According to DFT (r2SCAN), Zn5AgCu2Mg2 (space group P4/mbm) has an Im ε_inter at ħω = 0.5 eV of 130, an Im ε_inter at ħω = 0.75 eV of 91, an Im ε_inter at ħω = 1 eV of 65, an Im ε_inter at ħω = 1.25 eV of 46, an Im ε_inter at ħω = 1.5 eV of 35 and an Im ε_inter at ħω = 2 eV of 17.
According to DFT (r2SCAN), Pt4RhLa7 (space group Cm) has an average net Bader charge per La atom of 1.35 e, an average net Bader charge per Rh atom of -1.77 e and an average net Bader charge per Pt atom of -1.91 e.
At the DFT (r2SCAN) level, CuCo2Y5 (space group I4/mcm) shows a PDOS(EF) of yttrium 4d orbitals per eV per atom of Y of 0.96, a PDOS(EF) of cobalt 3d orbitals per eV per atom of Co of 0.46 and a PDOS(EF) of copper 3d orbitals per eV per atom of Cu of 0.083.
According to DFT (r2SCAN), NiCo3B4 (space group Pm) has a mean Bader atomic volume of cobalt of 8.7 Å³, a mean Bader atomic volume of nickel of 8.8 Å³ and a mean Bader atomic volume of boron of 6.6 Å³.
According to DFT (r2SCAN), GaPdTiLi (space group F-43m) has a density-of-states mass of conduction electrons of 5.0 m0, a NC (300 K) of 2.8e+20 cm⁻³, an energy difference between the first and second conduction bands of 0.26 eV, an effective mass of holes of 1.1 m0, a hole DOS effective mass of 5.9 m0 and a valence-band effective DOS at room temperature of 3.6e+20 cm⁻³.
At the r²SCAN+rVV10 shifted to the HSE06 gap level, C26H22N4O6 (space group P-1) shows a calculated onset energy in excess of the band gap Eg of 0.02 eV, a photon energy at which the direct absorption coefficient reaches 10 μm⁻¹ of 4.40 eV, a 589 nm absorption coefficient due to k-conserving transitions of 0.00 per μm and a theoretical maximum power conversion efficiency of a 0.5 μm thick solar cell from direct absorption of 5.6 %.
At the r²SCAN+rVV10 level, YCe2K3S6 (space group C2/m) shows a principal component of the electric field gradient at the yttrium site of 1.76 ×10²¹ V/m² and an Y quadrupolar asymmetry parameter ηQ of 0.02.
At the DFT (r2SCAN) level, Pd5Mo (space group Cmmm) shows a net magnetic moment μ of 0.00 Bohr magnetons per atom.
According to r²SCAN+rVV10, Au3La2As3 (space group P63/mcm) has an average net Bader charge per La atom of 1.72 e, an average net Bader charge per Au atom of -0.55 e and an average net Bader charge per As atom of -0.59 e.
According to DFT (r2SCAN), Rh2Se3 (space group Pbcn) has an average net Bader charge per Rh atom of 0.33 e and an average net Bader charge per Se atom of -0.22 e.
According to r²SCAN+rVV10, ErTbI6 (space group C2) has a formation enthalpy of -1.61 eV atom⁻¹.
According to DFT (r2SCAN), ordered Sc5As1.5P1.5 (space group P-62m) has a calculated electronic band gap of 0.00 eV.